Q: What does GGA-PBEsol give for O diffusion along the coincidence interface of Ru(0001) with Ta-terminated WC-type TaN(0001) (domain-matched at 16:13 surface unit cells, 13.9° twist, TaN carrying strains of 2.2% and 2.2%) (remark: the same calculation in r2SCAN missed its lab check; an idealized interface)?
A: The activation energy for migration of interstitial O along [2-1-10] is 1.97 eV and the activation energy for migration of interstitial O along [01-10] is 1.97 eV.

Task: estimate the rev-vdW-DF2 result for CH3CHOH adsorbed on the Mo(110) surface precovered with 2.9 × 10^14 (CH3)3CN/cm² (periodic surface cell of 1.75 square nanometres) (remark: this method missed its lab check on clean surfaces).
Answer: E_f [CH4(g)/H2O(g)/H2(g) reference] 1.36 eV

Q: What does rev-vdW-DF2 give for an ordered monolayer of the carboxylic acid C7H6O2 (R-COOH → RCOO* + ½ H2, R = phenyl) on bare WC(0001), ending in W (Γ = 3.9 molecules nm⁻², 2/cell) (remark: this kind of calculation missed its lab check; a carboxylate has bent over, and binds through its carbon too; a ring has leant over, and binds through its carbons)?
A: The monolayer thickness (top atom of the uncoated surface to top atom of the molecules, excluding H) is 5.3 Å.

Task: estimate the r²SCAN result for an O atom (bonded to 1 In and 3 Zn at 2.02 to 2.10 Å) in amorphous In-Zn oxide (In:Zn = 5:1) (defect-free, quenched sample 3) (remark: such values missed their lab check; a learned potential made the glass).
Answer: C_Q (e²qQ/h) of ¹⁷O -2.92 MHz and η (EFG) 0.46

Q: What does HSE give for zinc on the silicon site in 3C-SiC in F-43m (3C polytype, charge 0, spin 1, about C3v symmetry, nucleus: Si with 4 C at 1.85 to 1.89 Å, 1.85 Å from the atom with the most spin, mean of 3 alike) (remark: the isotropic part lacks core polarization)?
A: The Si-29 contact hyperfine constant is 11.2 MHz and the anisotropic part b of the silicon-29 hyperfine interaction (where A∥ = a + 2b) is 0.18 MHz.

Q: What does DLPNO-CCSD(T)/CBS//B3LYP-D4 plus ωB97M-V/SMD solvation give for the aqueous cleavage of the Si-F bond of Si(OH)2F-F by water (helped by HF) (3 further explicit waters, etchant at 1 mol/L, associative path) (remark: this method missed its lab check)?
A: The product-complex free energy at 25 °C, referenced to the free reactants is 39.5 kJ/mol.

Task: estimate the r2SCAN on HSE06 geometries result for sodium on the magnesium site paired with sodium on the magnesium site in MgO (charge 0, spin 1, about D2h symmetry, nucleus: Mg with 6 O at 2.07 to 2.20 Å, 4.5 Å from the atom with the most spin, mean of 4 alike) (remark: HSE06, which gave the structure, may spread the hole too far; the isotropic part lacks core polarization).
Answer: isotropic hyperfine constant a(²⁵Mg) 0.55 MHz and axial component b of the ²⁵Mg hyperfine tensor (A_∥ = A_iso + 2b) -0.10 MHz

Task: estimate the GGA-PBEsol result for a 3-atom Au cluster on TiN(111) capped by 1 ML F occupying the N sites of the following layer (best structure from the search, no reaction with the substrate) (remark: the same calculation in r2SCAN+rVV10 missed its lab check; rests on an intact structure that is metastable against reacting with the surface; an idealized termination).
Answer: E_f/atom, referenced to the bulk metal 2.19 eV and mean adsorption energy per atom relative to free atoms (positive = exothermic) 1.54 eV

Q: What does LDA give for perovskite BaTiO3 with 2 Er for Ti and 1 O vacancy in 8 formula units (lowest arrangement found, stress-free, space group P1, pseudocubic axes a ≤ b ≤ c) (remark: the same calculation in r2SCAN+rVV10 missed its lab check)?
A: The soft-mode frequency ω_s in the a direction is 166 cm⁻¹, the soft-mode frequency (E ∥ b) is 165 cm⁻¹, the frequency of the soft mode polarized along c is 162 cm⁻¹, the soft-mode fraction of the ionic dielectric constant along a is 0.22, the soft-mode dielectric strength normalised to the sum over all polar phonons (E ∥ b) is 0.20 and the soft-mode fraction of the ionic dielectric constant along c is 0.15.

Q: What does r2SCAN+rVV10//rev-vdW-DF2 give for the reaction SiH3Cl* → SiH2Cl* + H* on Si-terminated tetragonal MoSi2(112) precovered with 9.7 CO per nm² (periodic surface cell of 1.24 square nanometres) (remark: the same calculation in rev-vdW-DF2 missed its lab check on clean surfaces' barriers; the surface itself rearranges; the layer rearranges into a lower form than its reference; an adsorbed state may be short-lived; the layer has a lower arrangement that the search missed; counts from the reactant's rearranged layer; the top may be too high, as its layer is in a higher form than the reactant's; may include a further rebuilding of the surface; the top lies below the separated reactants or products)?
A: The forward barrier E_a,fwd, referenced to the adsorbed reactant is 1.19 eV.

Q: What does GGA-PBEsol give for an adsorbed Mn monomer on compressively strained Ti(0001) (1.5%, biaxial) (remark: functionals disagree on its spin)?
A: The nearest-neighbour distance to Ti at the saddle point for the most facile hop is 2.42 Å, the transition-state height above the clean surface's topmost atom, for the lowest-barrier hop is 1.88 Å and the abs(μ_spin) on the adatom (Hirshfeld, easiest-hop saddle) is 3.78 μ_B.

Q: What does rev-vdW-DF2//r2SCAN+rVV10 give for the reaction Zr(OCH3)2* + F* + Si(CH3)3(OCH3)(g) → Zr(OCH3)3* + SiF(CH3)3(g) at the added Zr atom (originally bonded to 6 F) on β-ZrF4(100) with one added ZrF4 unit (1.54 nm² cell) (remark: not checked against measurements)?
A: The reaction energy of the ligand's uptake is -0.53 eV.

Q: What does HSE06+D3(BJ) give for interstitial H near the interface of amorphous Al2O3 on monolayer MoS2 (0.4 Å into the monolayer MoS2 from interface 2, bonded to 1 S at charge +1, bonded to 1 S at charge -1) (remark: one site in one model)?
A: The net spin magnetic moment in charge state +1 is 0.00 μ_B, the shortest bond length of the H atom, to S, charge state +1 is 1.355 Å and the IAO partial charge on H (charge state +1) is 0.19 e.

Q: What does r²SCAN give for Be substituting for Pt at the (111) coherent twin boundary in Pt in Fm-3m (remark: not checked against measurements)?
A: The E_seg at the site nearest the fault plane, negative for binding is 0.051 eV and the segregation energy at the lowest-energy site near the fault (negative = bound) is -0.025 eV.

Q: What does PBE0-D3(BJ)/SMD//B3LYP-D4 give for the splitting of the Si–F bond in Si(SiH3)3–F (a cluster mimicking Si after halogen-based etching) by molecular water under aqueous conditions (4 additional explicit water molecules, pure water, associative mechanism) (remark: this method missed its lab check)?
A: The Gibbs free energy of activation ΔG‡ at 25 °C for the greatest climb from the reactants or any previously reached minimum is 75.1 kJ/mol and the log₁₀(k_TST/s⁻¹) per bond (pure H₂O, 25 °C) is -0.4.

Task: estimate the ωB97M-V/C-PCM//B3LYP-D4 result for the aqueous cleavage of the Si-O bond of Si(OSi(OH)3)2F-OSi(OH)3 (a cluster model of SiO2) by OH⁻ (3 added explicit waters, c(etchant) = 1 mol/L, along the associative path) (remark: this method missed its lab check).
Answer: free energy of intermediate 1 (adduct) at 25 °C with respect to the separated reactants -1.0 kJ/mol, relative free energy at 25 °C of the adduct formed as the second intermediate, with the sum of the isolated reactants set to zero -47.9 kJ/mol and relative Gibbs energy of TS3 (Si-O scission, 25 °C, separated reactants = 0) -16.6 kJ/mol

Q: What does RPBE//rev-vdW-DF2 give for CH3* on cod-precovered Ru(0001) (1.3 cod/nm²) (1.59 nm² cell, cod: 1,5-cyclooctadiene) (remark: the same calculation in rev-vdW-DF2 missed its lab check on clean surfaces; the clean surface's cell may differ in width)?
A: The ΔΔE_ads vs. clean surface (positive = weaker binding) is 0.26 eV.

Q: What does RPBE give for C substituting for Si at the coincidence interface of B20 CoSi(001) with Ta-terminated WC-type TaN(0001) (one solute atom per 1.54 nm², matched at 8:21 surface cells, rotated by 0°, TaN strained by -0.5% and -1.5%) (remark: the same calculation in r2SCAN missed its lab check; an idealized interface, with no sites tried inside the TaN; the interface was relaxed in a higher electronic state; the host has moments that may be an artifact; the conductor would break within itself first)?
A: The Δ(2γ_int) per solute atom in the Rice-Wang model, solute on the CoSi fracture surface (negative = embrittling) is 0.94 eV.

Q: What does harmonic transition-state theory on optB88-vdW//rev-vdW-DF2 give for Al(N(CH3)2)(EtCp)(ads) → Al(N(CH3)2)(ads) + EtCp(ads) on RuAl(110) (mixed Al/Ru termination) (remark: the same calculation in rev-vdW-DF2 missed its lab check on barriers; an adsorbate's ring lies on the surface, and has nearly left its metal; the barrier may be far too high, as the top wasn't joined to the reactant; no saddle, as the path falls straight to the products)?
A: The base-10 logarithm of the forward reaction rate constant in s⁻¹ at 200 °C is 11.5, the base-10 logarithm of the forward reaction rate constant in s⁻¹ at 300 °C is 12.0 and the base-10 logarithm of the forward reaction rate constant in s⁻¹ at 400 °C is 12.4.

Task: estimate the transition-state theory on rev-vdW-DF2//r2SCAN+rVV10 result for the ligand transfer F* + HCl → Cl* + HF, which hands Cl to a top Sn atom (originally bonded to 5 O and 1 F) on fluorinated (110)-oriented rutile SnO2 with a surface fluorine concentration of 9.3 atoms nm⁻² (in-plane supercell area: 1.29 nm2) (remark: r2SCAN+rVV10 missed its lab check on barriers; sensitive to the slab's thickness).
Answer: common logarithm of the reaction frequency per free site in s⁻¹ at 150 °C, gas supplied at 1 Torr -4.3, common logarithm of the reaction frequency per free site in s⁻¹ at 250 °C, gas supplied at 1 Torr -3.0, common logarithm of the reaction frequency per free site in s⁻¹ at 350 °C, gas supplied at 1 Torr -2.1, log10 of the kinetic constant in s⁻¹ for the adsorbed molecule passing over the barrier at 150 °C 1.8, log10 of the kinetic constant in s⁻¹ for the adsorbed molecule passing over the barrier at 250 °C 3.6 and log10 of the kinetic constant in s⁻¹ for the adsorbed molecule passing over the barrier at 350 °C 4.8

Q: What does PBEsol ΔSCF on r2SCAN+rVV10 geometries give for a C atom (in C7H9O3Ru; bonded to H, O and 2 C; one of 2 alike) of the adsorbed product of the step O-Ru(EtCp)* + O3 → O-Ru(EtCpO3)* (earlier: Ru(EtCp)(dmpd) binds at O-H and loses dmpd as Hdmpd; dmpd = 2,4-dimethylpentadienyl) on α-cristobalite SiO2(101) with 4.9 single silanols per nm² (coverage 0.61 per nm²) (remark: its lab check passed, but had no case like this; the product may have lower forms)?
A: The C 1s core-level binding energy (CLBE, from the surface's pre-adsorption vacuum level, aligned to one measured peak) is 291.88 eV.

Q: What does HSE give for magnesium on the silicon site paired with a silicon-on-nitrogen antisite in beta-Si3N4 in P63/m (N sublattice position coordinated by 3 Si atoms, mean separation 1.73 Å, total spin magnetization 1 μB (charge state 0), 0 μB (charge state -1), metastable state of the -1 defect)?
A: The (0/-1) thermodynamic transition level above the valence band edge is 3.87 eV and the (0/-1) thermodynamic transition level below the conduction band edge is 1.90 eV.

Q: What does TASK on r2SCAN+rVV10 geometries give for HfS2 (P-3m1) with Re on 4.17% of the Hf sites (6.2×10²⁰ cm⁻³) (bulk layered crystal, periodic array of neutral dopants, at the undoped r2SCAN+rVV10 lattice, no spin-orbit coupling) (remark: not checked against measurements; one dopant per cell can't show mixed charge states)?
A: The number of mobile carriers per dopant in the bands of the host is 0.00.

Task: estimate the r2SCAN ΔSCF on HSE06 geometries result for an O atom (bonded to 1 Ga at 1.97 Å and 2 Hf at 2.09 to 2.16 Å; 2.5 Å from the defect's centre; 0.6 Å into the amorphous HfO2 from the interface) at an O vacancy (charge 0; 0.5 Å into the amorphous In3GaZn2O8 from the interface) in a stack of bilayer of a-HfO2 on top of a-In3GaZn2O8 (remark: atoms' shifts narrowly missed their lab check; one small model of the interface).
Answer: O 1s core-level shift relative to the same atom in the defect-free structure -0.19 eV

Task: estimate the DD-PBE0 on HSE06 geometries result for fluorine on the oxygen site paired with nitrogen on the oxygen site in C-type Y2O3 (charge -1, spin 1/2, about C1 symmetry, nucleus: O with 4 Y at 2.21 to 2.29 Å, 2.25 Å from the atom with the most spin) (remark: this charge is never the stable one; the sign means little, as η is near 1).
Answer: nuclear quadrupole coupling constant of ¹⁷O 0.87 MHz

Q: What does HSE06 on r2SCAN geometries give for an O atom (bonded to 2 In and 1 Ga; 3.91 Å from the defect) at interstitial H (charge +1; as a hydroxyl; nearest metals Ga at 2.4 Å, Ga at 2.4 Å, Ga at 2.4 Å, In at 2.8 Å and In at 2.9 Å) in amorphous In-Ga oxide (In:Ga = 2:1) (remark: such values missed their lab check; a learned potential made the glass)?
A: The C_Q (e²qQ/h) of ¹⁷O is 5.54 MHz.

Q: What does harmonic transition-state theory on rev-vdW-DF2 give for the step in which adsorbed Rh(CH2CHCH2)2 and adsorbed H react to give adsorbed Rh(CH2CHCH2) and adsorbed CH3CHCH2 on Rh(100) (remark: this method missed its lab check on barriers; the saddle is only one stage's, and another may be higher; DFT didn't follow the whole path)?
A: The log10 of the forward reaction rate per site in s⁻¹ at unit coverages and 200 °C is 3.3, the log10 of the forward reaction rate per site in s⁻¹ at unit coverages and 300 °C is 5.0, the log10 of the forward reaction rate per site in s⁻¹ at unit coverages and 400 °C is 6.2 and the log10 of the reverse rate constant in s⁻¹ at 300 °C, per site at unit coverages is 8.6.

Q: What does HISS give for Si-site C complexed with H in the vicinity of the interface between SiO2 and basal-plane 4H-SiC (3.8 Å into the 4H-SiC from its (000-1) carbon-face interface with SiO2 (interface 2)) (remark: one site in one model; not checked against measurements)?
A: The energy gain on capture of a neutral H atom from vacuum (Fermi level at the 4H-SiC conduction-band minimum, positive if exothermic) is 2.58 eV.

Q: What does r2SCAN+rVV10 give for the etch step CF3I(g) → CF3 (on 1 Si) + I (on 1 Si) (CF3I breaking its C-I bond) on (100)-oriented silicon with a bare surface of tilted dimers in p(2×2) periodicity (lateral cell size: 1.18 nm²) (remark: its k-points omit Γ, so the gap may be too wide)?
A: The calculated gap between the highest occupied and lowest unoccupied levels of the thin slab before reaction, including surface states is 0.44 eV, the calculated electronic gap of the thin slab model at the TS geometry, counting surface states is 0.46 eV and the calculated gap between the highest occupied and lowest unoccupied levels of the thin slab with adsorbed products, including surface states is 0.62 eV.

Q: What does HSE give for cobalt on the aluminum site in sapphire (Al2O3) (charge -2, spin 1, about C3 symmetry, nucleus: O with 4 Al at 1.81 to 2.08 Å, 4.23 Å from the atom with the most spin, mean of 3 alike)?
A: The oxygen-17 hyperfine interaction tensor eigenvalue closest to zero is -0.69 MHz, the oxygen-17 hyperfine interaction tensor eigenvalue with the middle absolute value is -0.74 MHz, the ¹⁷O A-tensor eigenvalue of largest magnitude is -1.25 MHz and the core-polarization contribution to the ¹⁷O isotropic hyperfine coupling constant is 0.03 MHz.

Q: What does r²SCAN give for a substrate-free layer, 1.27 nm thick, parallel to the (110) plane of TiAl in P4/mmm (Miller indices of the four-atom cell, 9-layer slab, Al-terminated on both sides, 300 K, transport along [001]) (remark: not checked against measurements; a lower magnetic state may have been missed)?
A: The Sharvin conductance per unit width is 8.54 G₀/nm, the Sharvin conductance per unit cross section G_Sh/A is 0.523 ×10¹⁵ S/m², the (G_bal/A)/(G_bal/A)_bulk is 0.735 and the bulk-normalized conductivity (CRTA, same τ as bulk) is 0.607.

Task: estimate the RPBE on r2SCAN geometries result for tin on the ruthenium site in RuTi in Pm-3m (remark: not checked against measurements).
Answer: defect formation energy of dissolved Sn, chemical potentials fixed by bulk Sn and bulk Ru 1.98 eV